Sr2AgZn4Ga3 (#21), Pb at the Ga position (Pb_{Ga}) (5-fold site), 1/9 substitution | HSE12 | average DOS within approximately ±0.4 eV of the Fermi level 0.332 states/eV per atom
GaAlSb2 (C222), Si substituting for Sb, 1 in 16 | DFT (r2SCAN) | average DOS within approximately ±0.4 eV of the Fermi level 0.328 states/eV per atom
Zr2RuPd (#123), neutral antisite Zr on the Pd sublattice (Zr_{Pd}), 32 atoms/cell | HISS | average DOS within approximately ±0.4 eV of the Fermi level 0.649 states/eV per atom
CsCl-type RhIn (Pm-3m), Pb substituting for In, 1 in 16 | DFT (r2SCAN) | average DOS within approximately ±0.4 eV of the Fermi level 0.524 states/eV per atom
Ir2Si (#62) | SCAN+rVV10 | average DOS within approximately ±0.4 eV of the Fermi level 0.425 states/eV per atom
Mg3Ga (#166) | DFT (r2SCAN) | average DOS within approximately ±0.4 eV of the Fermi level 0.349 states/eV per atom
PdWP2 (#194), As at the P position (As_{P}), 1/16 substitution | DFT (r2SCAN) | average DOS within approximately ±0.4 eV of the Fermi level 0.270 states/eV per atom
Sr3MgP (Pm-3m), neutral Sr vacancy, 40-atom cell | DFT-PBEsol | average DOS within approximately ±0.4 eV of the Fermi level 0.884 states/eV per atom
SnW2MoS8 (#25), Ta at the W position (Ta_{W}) (site 1 of 2), 1/4 substitution | rVV10 | average DOS within approximately ±0.4 eV of the Fermi level 0.319 states/eV per atom
tetragonal spinel NiCr2O4, Fe at the Ni position (Fe_{Ni}), 1/4 substitution | BEEF-vdW | average DOS within approximately ±0.4 eV of the Fermi level 0.798 states/eV per atom | electron spin polarization in an energy window around EF 4.73 % | total magnetic moment per cell 28.71 Bohr magnetons | largest local magnetic moment (spin contribution) 3.678 Bohr magnetons
BaSr2Cu (#160), neutral Sr monovacancy (V_{Sr}) (site 2 of 2), 28 atoms/cell | DFT (r2SCAN) | average DOS within approximately ±0.4 eV of the Fermi level 1.013 states/eV per atom
Hf2CSi (P63/mmc) | DFT-PBEsol | average DOS within approximately ±0.4 eV of the Fermi level 0.338 states/eV per atom
Sr2Pd4As3 (#119), Au at the Pd position (Au_{Pd}) (3-fold site), 1/20 substitution | hybrid DFT (HSE06) | average DOS within approximately ±0.4 eV of the Fermi level 0.273 states/eV per atom
La4AsTe3 (#139) | DFT (r2SCAN) | average DOS within approximately ±0.4 eV of the Fermi level 0.573 states/eV per atom
Mn2Rh9Cu (P4/mmm), neutral Rh vacancy (site 1 of 4), 48-atom cell | DFT (r2SCAN) | average DOS within approximately ±0.4 eV of the Fermi level 1.253 states/eV per atom | electron spin polarization in an energy window around EF 32.40 % | total magnetic moment per cell 27.39 Bohr magnetons | largest local magnetic moment (spin contribution) 3.849 Bohr magnetons
Nb5Si3 (#69) | AM05 | average DOS within approximately ±0.4 eV of the Fermi level 0.425 states/eV per atom
SnSi5CGe5 (#25), neutral Sn monovacancy (V_{Sn}), 48 atoms/cell | DFT (LDA) | average DOS within approximately ±0.4 eV of the Fermi level 0.128 states/eV per atom
Ti7Fe4Co2 (C2/m) | vdW-DF2 | average DOS within approximately ±0.4 eV of the Fermi level 1.298 states/eV per atom | electron spin polarization in an energy window around EF -9.83 % | largest local magnetic moment (spin contribution) 0.795 Bohr magnetons
pyrochlore Y2V2O7, Pd at the vanadium position (Pd_{V}), 1/8 substitution | mBEEF | average DOS within approximately ±0.4 eV of the Fermi level 0.164 states/eV per atom | electron spin polarization in an energy window around EF 99.37 % | total magnetic moment per cell 7 Bohr magnetons | largest local magnetic moment (spin contribution) 1.058 Bohr magnetons
La5In3 (#140) | vdW-DF-C09 | average DOS within approximately ±0.4 eV of the Fermi level 1.254 states/eV per atom
LaYSc6 (#187), neutral interstitial Y (Y_{i}), 24 atoms/cell | r²SCAN+SOC | average DOS within approximately ±0.4 eV of the Fermi level 1.378 states/eV per atom
Ca2Ni4PAs3 (#115) | DFT (LDA) | average DOS within approximately ±0.4 eV of the Fermi level 0.600 states/eV per atom
Hf11CdSi8 (#87) | SCAN+rVV10 | average DOS within approximately ±0.4 eV of the Fermi level 0.499 states/eV per atom
HfNi4Au (#216), neutral antisite Au on the Ni sublattice (Au_{Ni}), 24 atoms/cell | r²SCAN+rVV10 | average DOS within approximately ±0.4 eV of the Fermi level 0.621 states/eV per atom